crystal  system  theory  remark  result
gas-phase reaction [YMe3]2 → 2 YMe3  -  a collision-limit estimate on ωB97M(2)//PBE0-D3(BJ)  not checked against measurements  log10 of the upper-bound first-order rate constant (s⁻¹) in the high-pressure limit at 200 °C -5.8; log10 of the upper-bound first-order rate constant (s⁻¹) in the high-pressure limit at 300 °C -1.4; log10 of the upper-bound first-order rate constant (s⁻¹) in the high-pressure limit at 400 °C 1.6
Zr segregant at the Ti-terminated Cu(111)/TiN(111) coincidence interface  interfacial solute density of one atom per 0.66 nm², 4:3 surface cells in coincidence at 30°, TiN side strained by -2.4% and -2.4%  PBEsol  the same calculation in r2SCAN missed its lab check; an idealized interface, with no sites tried inside the TiN; the conductor would break within itself first  Rice-Wang strengthening energy per solute atom (positive = strengthening, negative = embrittling), solute remaining on the Cu surface -0.21 eV
Al(Me-amd)Cl* → Al(Me-amd)* + Cl* on the Al/Co-terminated CoAl(110) surface  Me-amd: N,N'-dimethylacetamidinate  rev-vdW-DF2  -  Al-Cl bond length in the transition state (breaking bond) 2.60 angstrom; TS imaginary mode frequency with a frozen slab (absolute value) 65 cm⁻¹; Q_ads^TS (Bader, net) 0.43 e; ZPE correction to E_a,fwd -0.01 eV
individual gallium atom on otherwise adsorbate-free silicon (100) with rows of buckled dimers forming a p(2×2) structure  -  HSE06//r2SCAN+rVV10  the same calculation in r2SCAN+rVV10 missed its lab check on barriers; may depend on the cell and k-mesh  adatom migration barrier for hopping in the most favourable direction 0.358 eV; adatom migration barrier for hopping in the second most favorable direction 0.492 eV
Σ85 (920)[001] symmetric tilt grain boundary in fcc Cu  -  r2SCAN  this method missed its lab check  specific grain boundary energy 0.98 J/m2; excess volume per area, ΔV/A 0.25 angstrom
N vacancy in a stack of monoclinic HfO2(010) between TiN(001) electrodes with 3.7 more O per nm²  electrode site coordinated to 6 Ti, 4.2 Å in from interface 1, density per area 9.4×10¹³ cm⁻²  r2SCAN  one site in one model; includes a wider rearrangement of the stack; not checked against measurements  defect formation energy at the electrode Fermi level, referenced to N2 molecules 2.71 eV
reaction CH2CCHC* + O* → CHCCHC* + OH* on the Rh(111) surface  -  rev-vdW-DF2  -  C-H bond length in the transition state (breaking bond) 1.39 angstrom; H-O bond length in the transition state (forming bond) 1.29 angstrom; TS imaginary mode frequency with a frozen slab (absolute value) 1657 cm⁻¹; Q_ads^TS (Bader, net) -1.08 e; ZPE correction to E_a,fwd -0.17 eV
CaF2-type cobalt disilicide  cobalt-site vacancy paired with tungsten on the cobalt site, most stable configuration on the diffusion path  r2SCAN  not checked against measurements  Ω_rel 6.7 Å^3
β-silicon nitride  oxygen on the nitrogen site, N position 2c on the triad axis, defect with net charge +1  HSE06  -  on-site spring constant k_min of oxygen in the most compliant direction 10.4 eV/Å²; on-site force constant of O along the intermediate principal axis 22.3 eV/Å²; on-site spring constant k_max of oxygen in the direction of greatest stiffness 22.3 eV/Å²
Mo(110), with half a layer of O in threefold hollows (2×1)  surface Mo atom (bonded to O and 10 Mo, and to O of the adsorbate; 1.1 Å below the adsorbate-free surface's top heavy atom) beside intact adsorbed HCOOH, coverage 0.89 per nm²  RPBE ΔSCF on r2SCAN+rVV10 geometries  at best metastable, as a reacted form is lower  binding energy E_b of the molybdenum 3d5/2 level with respect to the Fermi energy after calibration to one experimental line 228.13 eV; ΔE_B(Mo 3d5/2) relative to the substrate line 0.23 eV
SiH(SiH3)F-SiH3 + HO2⁻ reaction in water (Si–Si bond oxidation, silicon cluster model)  explicit solvation by 3 extra waters, 1 molar etchant, oxidation in more than one elementary step  r2SCAN-D4/SMD//B3LYP-D4  this method missed its lab check  G(reactant complex) − G(separated reactants) at 25 °C 14.4 kJ mol⁻¹; ΔG of the first intermediate (adduct) vs. separated reactants at 25 °C 12.5 kJ mol⁻¹; Gibbs energy of the second transition state relative to the separated reactants (Si-O forms and Si-O breaks, 25 °C) 17.8 kJ/mol; Gibbs energy of the second intermediate relative to the separated reactants (with the bond whole, 25 °C) -1.9 kJ/mol; Gibbs energy of the third transition state relative to the separated reactants (Si-O forms and Si-O breaks, 25 °C) 18.6 kJ/mol; Gibbs free energy of the third intermediate (adduct) relative to the separated reactants at 25 °C -34.0 kJ mol⁻¹
P21/c phase of ZrO2  lattice-matched to the polar phase's (001) plane under -2% biaxial strain, in its own preferred orientation by energy  r2SCAN+rVV10  -  monoclinic angle β 97.8 degrees; cell volume divided by the number of cation sites 34.00 Å^3; mean in-plane stress (tensile positive) -9.6 GPa
HfO2(-111) (monoclinic, clean surface)  F atom (in F5Mo; bonded to Mo, and to Hf of the surface; one of 2 alike) of reacted MoF6 (split into F5Mo (on Hf and O) and F (on Hf)), at a coverage of 0.76/nm²  r2SCAN ΔSCF on r2SCAN+rVV10 geometries  its lab check passed, but had no case like this; other products may be lower  fluorine 1s ionisation energy referred to the adsorbate-free surface's vacuum level after calibration against a single measured line 690.67 eV
Y- and Nb-codoped o-ZrO2 (Pca2₁), Y at 6.25% and Nb at 6.25% of the cation sublattice  on a (001) polar-phase template at -2% epitaxial strain, in its own energetically favored orientation, one Zr28Y2Nb2O64 quasirandom configuration  LDA  not checked against measurements  film energy relative to the polar orthorhombic phase (Pca2_1) film -23.7 meV per formula unit
B1 magnesia  oxygen-site vacancy paired with nitrogen on the oxygen site, ground-state configuration in each charge state  HSE06  not checked against measurements  trace of the relaxation volume tensor for q = -1, E_F at the VBM 7.0 Å^3; charge-state -1 relaxation volume, Fermi level pinned to the conduction band edge -3.3 Å^3; minimum dE_f/dε over defect orientations for biaxial tensile strain in the (001) plane, q = -1, E_F at the VBM -102 meV/%; maximum dE_f/dε over defect orientations for biaxial tensile strain in the (001) plane, q = -1, E_F at the VBM -93 meV/%; strain sensitivity of the defect formation energy under [110] uniaxial tensile stress, signed minimum over orientations (q = -1, Fermi level at VBM) -49 meV/%; maximum strain derivative of the defect formation energy over orientations, uniaxial tension along [110], charge state -1, Fermi level at the VBM -41 meV/%
F-43m 3C-SiC with Ge impurities filling 3.7% of the C sites (N_Ge = 1.8×10²¹ cm⁻³)  neutral dopants on a regular lattice, r2SCAN cell of the dopant-free crystal, SOC off  HSE06 on r2SCAN geometries  not checked against measurements; the valence band edge is ill-defined  E_v(doped) − E_v(undoped) for the lowest sublevel of the split edge -0.313 eV; weight of the lowest split VBM level in the spectral function 62 %; doping-induced shift of the second-lowest sublevel of the split valence band edge 0.838 eV; spectral weight w of the second-lowest-lying state split from the VB edge 34 %
the reaction CCCCC* → CCC* + C2* on Ni-terminated δ-Ni2Si(100) (axes b < a < c)  -  optB88-vdW//rev-vdW-DF2  the same calculation in rev-vdW-DF2 missed its lab check; the surface itself rearranges  barrier height from the adsorbed reactant to the transition state 1.69 eV
reaction Ru(Me-amd)2(CO)2* → Ru(Me-amd)2(CO)* + CO* on Ru(0001) precovered with 12.6 Si per nm²  1.59 nm² cell, Me-amd: N,N'-dimethylacetamidinate  rev-vdW-DF2  this method missed its lab check on clean surfaces' barriers; the layer has a lower arrangement that the search missed; the surface itself rearranges; the layer rearranges into a lower form than its reference; the search may have missed a lower arrangement of the layer; DFT didn't follow the whole path; it binds differently on the clean surface  change in apparent activation energy relative to the clean surface, both measured from the gas phase 2.79 eV
polar o-ZrO2 with 6.25% of the cations replaced by Gd and 1.56% of the O sites left vacant as compensation  on a (111) polar-phase template at -2% epitaxial strain, in its own energetically favored orientation, one Zr30Gd2O63 quasirandom configuration  r2SCAN  not checked against measurements; the best-oriented polar phase is strongly distorted  short lattice constant of the pseudocubic cell 5.098 angstrom; second-longest pseudocubic lattice parameter 5.146 angstrom; max(a_pc, b_pc, c_pc) 5.209 angstrom
SiH3SiH adsorbed on Sc/Si-terminated ScSi(010) (axes c < a < b)  -  rev-vdW-DF2  this method missed its lab check  formation energy ΔE_f with respect to gaseous SiH4 and H2 -1.46 eV
tetragonal (P42/nmc) HfO2 with Ti on 6.25% of the cation sites  clamped to the polar phase's (111) plane at +2% biaxial strain, in its own lowest orientation, one quasi-random Hf30Ti2O64 cell  HSE06 on r2SCAN+rVV10 geometries  not checked against measurements; the tetragonal cell is distorted, and is tetragonal only on average  calculated band gap E_g (counting any defect levels) 4.98 eV
WBr2 + Cl⁺ + 2e⁻ channel in the electron ionization of gas-phase WClBr2  -  PBE0-D3(BJ)//ωB97X-D3(BJ)  not checked against measurements  reaction threshold energy from thermochemistry at 0 K 17.39 eV
substitutional K on the Ta site in amorphous Ta4N5  averaged over sites  r2SCAN  a learned potential made the glass  electrons lost by K according to Bader charge analysis 0.71 e; K Bader volume 14.2 Å^3; K magnetic moment 0.0 μ_B; shortest K–X distance (X = any atom) 2.42 angstrom
lone Mo atom on free-standing graphene with a single C vacancy, strained by +6% biaxially  adsorbed state, 71-atom supercell of the sheet  r2SCAN+rVV10  -  work function of the atom-bearing side 4.29 eV